Simulation summary

Crystal; System; Method; Remark; Result
gas-phase protolysis Ir(MeCp)(chd) + HCl → Ir(chd)Cl + MeCpH; MeCpH: 1-methylcyclopentadiene, chd: 1,3-cyclohexadiene; ωB97X-D3(BJ); -; "activation entropy at 298 K and 1 bar (from separated reactants, singlet path) -146.9 J/(mol K); zero-point contribution to the activation enthalpy (from separated reactants, singlet path) 7.3 kJ/mol"
gas-phase reaction Si(CH3)3(NHSi(CH3)3) + SiF(OSiH3)3 → SiF(CH3)3 + Si(CH3)3(NHSi(OSiH3)3); "second reactant: a molecular model of a fluoride; surface modeled: silica"; ωB97X-D3(BJ); -; "activation entropy at 298 K and 1 bar (from separated reactants, singlet path) -257.6 J/(mol K); zero-point contribution to the activation enthalpy (from separated reactants, singlet path) 14.7 kJ/mol"
oxidative-addition channel of the gas-phase Ir(acac)(CO)2 + HCl reaction leading to IrH(acac)Cl(CO)2; acac: acetylacetonate; ωB97X-D3(BJ); -; "activation entropy at 298 K and 1 bar (from separated reactants, singlet path) -136.3 J/(mol K); zero-point contribution to the activation enthalpy (from separated reactants, singlet path) 0.7 kJ/mol"
gas-phase reaction Al(CH3)3 + cyclo[CH2SiH2CH2SiH2] → Al(CH2SiH2CH2SiH2CH3)(CH3)2; "second reactant: a molecular model of a carbosilane ring of two Si; surface modeled: a low-k organosilicate"; ωB97X-D3(BJ); -; "activation entropy at 298 K and 1 bar (from separated reactants, singlet path) -188.3 J/(mol K); zero-point contribution to the activation enthalpy (from separated reactants, singlet path) 10.8 kJ/mol"
gas-phase reaction Ru(dmbd)(CO)2 + C6H5OH → RuH(OC6H5)(dmbd)(CO)2; "second reactant: a molecular model of a phenolic hydroxyl; surface modeled: an oxidised carbon mask, or a resist; dmbd: 2,3-dimethylbutadiene"; ωB97X-D3(BJ); -; "activation entropy at 298 K and 1 bar (from separated reactants, singlet path) -192.6 J/(mol K); zero-point contribution to the activation enthalpy (from separated reactants, singlet path) -9.0 kJ/mol"
gas-phase reaction HfI4 + cyclo[NHSiH2NHSiH2] → Hf(cyclo[NSiH2NHSiH2])I3 + HI; "second reactant: a molecular model of a silazane ring of two Si; surface modeled: silicon nitride"; ωB97X-D3(BJ); a structure keeps a stray imaginary mode; "activation entropy at 298 K and 1 bar (from separated reactants, singlet path) -161.6 J/(mol K); zero-point contribution to the activation enthalpy (from separated reactants, singlet path) -11.6 kJ/mol"
the gas-phase protolysis Co(CH2CHCH2)(CO)3 + N2H4 → Co(NH2NH)(CO)3 + CH3CHCH2; -; ωB97X-D3(BJ); -; "activation entropy at 298 K and 1 bar (from separated reactants, singlet path) -166.8 J/(mol K); zero-point contribution to the activation enthalpy (from separated reactants, singlet path) -9.3 kJ/mol"
gas-phase ligand exchange Ni(CH2CHCH2)Cp + SiH2Cl2 → NiCpCl + SiH2ClCH2CHCH2; -; ωB97X-D3(BJ); spin-contaminated; "activation entropy at 298 K and 1 bar (from separated reactants, singlet path) -170.9 J/(mol K); zero-point contribution to the activation enthalpy (from separated reactants, singlet path) 2.3 kJ/mol"
the gas-phase protolysis MoOF4 + HN(CH3)2 → MoO(N(CH3)2)F3 + HF; -; ωB97X-D3(BJ); -; "activation entropy at 298 K and 1 bar (from separated reactants, singlet path) -164.9 J/(mol K); zero-point contribution to the activation enthalpy (from separated reactants, singlet path) -2.7 kJ/mol"
gas-phase formation of TiBr3I and SiH2BrI from TiBr4 and SiH2I2 via ligand exchange; -; ωB97X-D3(BJ); -; "activation entropy at 298 K and 1 bar (from separated reactants, singlet path) -172.8 J/(mol K); zero-point contribution to the activation enthalpy (from separated reactants, singlet path) 2.3 kJ/mol"
the gas-phase reaction Hf(CH3)2Cp2 + Si(OH)(CH3)(OSiH3)2 → Hf(OSi(CH3)(OSiH3)2)(CH3)Cp2 + CH4; "second reactant: a molecular model of a silanol beside a methyl; surface modeled: a low-k organosilicate"; ωB97X-D3(BJ); -; "activation entropy at 298 K and 1 bar (from separated reactants, singlet path) -238.7 J/(mol K); zero-point contribution to the activation enthalpy (from separated reactants, singlet path) 5.5 kJ/mol"
gas-phase reaction HfI4 + SiF(OH)(OSiH3)2 → Hf(OSiF(OSiH3)2)I3 + HI; "second reactant: a molecular model of a silanol beside a fluoride; surface modeled: silica"; ωB97X-D3(BJ); another of the model's groups binds in the highest saddle, which may lie too low; "activation entropy at 298 K and 1 bar (from separated reactants, singlet path) -221.1 J/(mol K); zero-point contribution to the activation enthalpy (from separated reactants, singlet path) -8.6 kJ/mol"
gas-phase silylation Ni(CH2CHCH2)Cp + Si2H6 → Ni(SiH3)Cp + SiH3CH2CHCH2; -; ωB97X-D3(BJ); -; "activation entropy at 298 K and 1 bar (from separated reactants, singlet path) -170.1 J/(mol K); zero-point contribution to the activation enthalpy (from separated reactants, singlet path) 7.3 kJ/mol"
gas-phase protolysis RuCp2 + HI → RuCpI + CpH; -; ωB97X-D3(BJ); -; "activation entropy at 298 K and 1 bar (from separated reactants, singlet path) -128.2 J/(mol K); zero-point contribution to the activation enthalpy (from separated reactants, singlet path) 11.3 kJ/mol"
gas-phase reaction Hf(MeCp)2(CH3)2 + Si(NH2)4 → Hf(NHSi(NH2)3)(MeCp)(CH3)2 + MeCpH; "second reactant: a molecular model of an amino group; surface modeled: silicon nitride; MeCpH: 1-methylcyclopentadiene"; ωB97X-D3(BJ); another of the model's groups binds in the highest saddle, which may lie too low; "activation entropy at 298 K and 1 bar (from separated reactants, singlet path) -189.0 J/(mol K); zero-point contribution to the activation enthalpy (from separated reactants, singlet path) -8.3 kJ/mol"
reaction SiCl4(g) + SiH4(g) → SiH3SiCl3(g) + HCl(g); -; ωB97X-D3(BJ); -; "activation entropy at 298 K and 1 bar (from separated reactants, singlet path) -124.7 J/(mol K); zero-point contribution to the activation enthalpy (from separated reactants, singlet path) -1.2 kJ/mol"
the gas-phase protolysis Zn(C2H5)2 + N2H4 → Zn(NH2NH)(C2H5) + C2H6; -; ωB97X-D3(BJ); -; "activation entropy at 298 K and 1 bar (from separated reactants, singlet path) -160.0 J/(mol K); zero-point contribution to the activation enthalpy (from separated reactants, singlet path) -9.7 kJ/mol"
gas-phase ligand exchange MoH2Cp2 + AlCl3 → MoHCp2Cl + AlHCl2; -; ωB97X-D3(BJ); -; "activation entropy at 298 K and 1 bar (from separated reactants, singlet path) -173.8 J/(mol K); zero-point contribution to the activation enthalpy (from separated reactants, singlet path) 2.4 kJ/mol"
gas-phase oxidative addition CoCp(CO) + H2O → CoHCp(OH)(CO); -; ωB97X-D3(BJ); -; "activation entropy at 298 K and 1 bar (from separated reactants, singlet path) -164.9 J/(mol K); zero-point contribution to the activation enthalpy (from separated reactants, singlet path) 2.2 kJ/mol"
gas-phase formation of SiBr3N(CH3)2 and SiH3Br from SiBr4 and SiH3N(CH3)2 via ligand exchange; -; ωB97X-D3(BJ); -; "activation entropy at 298 K and 1 bar (from separated reactants, singlet path) -199.0 J/(mol K); zero-point contribution to the activation enthalpy (from separated reactants, singlet path) 10.3 kJ/mol"
gas-phase formation of CoCl(CO)3 and SiH2ClCH2CHCH2 from Co(CH2CHCH2)(CO)3 and SiH2Cl2 via ligand exchange; -; ωB97X-D3(BJ); -; "activation entropy at 298 K and 1 bar (from separated reactants, triplet path) -139.9 J/(mol K); zero-point contribution to the activation enthalpy (from separated reactants, triplet path) -8.5 kJ/mol"
gas-phase oxidative addition of NH3 to Ru(C6H6) to form RuH(C6H6)(NH2); -; ωB97X-D3(BJ) (ωB97X-V for some structures); -; "activation entropy at 298 K and 1 bar (from separated reactants, singlet path) -144.6 J/(mol K); zero-point contribution to the activation enthalpy (from separated reactants, singlet path) -1.1 kJ/mol"
the gas-phase reaction SiCl3(CH2CH2CH3) + B(OH)(OSiH3)2 → SiCl2(CH2CH2CH3)(OB(OSiH3)2) + HCl; "second reactant: a molecular model of boron's hydroxyl; surface modeled: silica"; ωB97X-D3(BJ); -; "activation entropy at 298 K and 1 bar (from separated reactants, singlet path) -195.9 J/(mol K); zero-point contribution to the activation enthalpy (from separated reactants, singlet path) -1.1 kJ/mol"
gas-phase formation of ZrHCl3 and SiHCl3 from ZrCl4 and SiH2Cl2 via ligand exchange; -; ωB97X-D3(BJ); -; "activation entropy at 298 K and 1 bar (from separated reactants, singlet path) -171.5 J/(mol K); zero-point contribution to the activation enthalpy (from separated reactants, singlet path) 4.0 kJ/mol"
gas-phase reaction between MoOCl4 and atomic H yielding MoOCl3 and HCl by abstraction; -; ωB97X-D3(BJ); -; "activation entropy at 298 K and 1 bar (from separated reactants, doublet path) -78.9 J/(mol K); zero-point contribution to the activation enthalpy (from separated reactants, doublet path) 2.4 kJ/mol"
gas-phase formation of SiH2Cl2 and SiH3SiH2Cl from SiHCl3 and Si2H6 via ligand exchange; -; ωB97X-D3(BJ); -; "activation entropy at 298 K and 1 bar (from separated reactants, singlet path) -149.8 J/(mol K); zero-point contribution to the activation enthalpy (from separated reactants, singlet path) 4.4 kJ/mol"
gas-phase reaction Si(CH3)3(OCH3) + Si(OOH)(OSiH3)3 → Si(CH3)3(OOSi(OSiH3)3) + CH3OH; "second reactant: a molecular model of a hydroperoxide; surface modeled: silica"; ωB97X-D3(BJ); -; "activation entropy at 298 K and 1 bar (from separated reactants, singlet path) -230.7 J/(mol K); zero-point contribution to the activation enthalpy (from separated reactants, singlet path) 6.0 kJ/mol"
gas-phase addition reaction of MoOF4 with SiH2Cl2 giving Mo(SiH2ClO)ClF4; -; ωB97X-D3(BJ); -; "activation entropy at 298 K and 1 bar (from separated reactants, singlet path) -173.8 J/(mol K); zero-point contribution to the activation enthalpy (from separated reactants, singlet path) 4.2 kJ/mol"
protonolysis reaction SiH3N(CH3)2(g) + CH3OH(g) → SiH3OCH3(g) + HN(CH3)2(g); -; ωB97X-D3(BJ); -; "activation entropy at 298 K and 1 bar (from separated reactants, singlet path) -170.6 J/(mol K); zero-point contribution to the activation enthalpy (from separated reactants, singlet path) -1.9 kJ/mol"
the gas-phase abstraction WOCl4 + CH3 → WOCl3 + CH3Cl; -; ωB97X-D3(BJ); -; "activation entropy at 298 K and 1 bar (from separated reactants, doublet path) -119.6 J/(mol K); zero-point contribution to the activation enthalpy (from separated reactants, doublet path) 8.8 kJ/mol"
the gas-phase reaction MoO2Br2 + Si(OCH3)(OSiH3)3 → MoO2(OSi(OSiH3)3)Br + CH3Br; "second reactant: a molecular model of a methoxy group; surface modeled: silica"; ωB97X-D3(BJ); -; "activation entropy at 298 K and 1 bar (from separated reactants, singlet path) -229.1 J/(mol K); zero-point contribution to the activation enthalpy (from separated reactants, singlet path) -0.7 kJ/mol"
gas-phase reaction Al(CH3)3 + cyclo[OSiH2OSiH2OSiH2] → Al(OSiH2OSiH2OSiH2CH3)(CH3)2; "second reactant: a molecular model of a siloxane ring of three Si; surface modeled: silica"; ωB97X-D3(BJ); -; "activation entropy at 298 K and 1 bar (from separated reactants, singlet path) -180.6 J/(mol K); zero-point contribution to the activation enthalpy (from separated reactants, singlet path) 9.5 kJ/mol"